First-principles data

AcPo in #225 was studied in GGA-PBE, where its magnetic moment equals 0.00 μB per atom. Within r²SCAN, Sc2In in P63/mmc is found to have a magnetic moment of 0.31 μB per atom.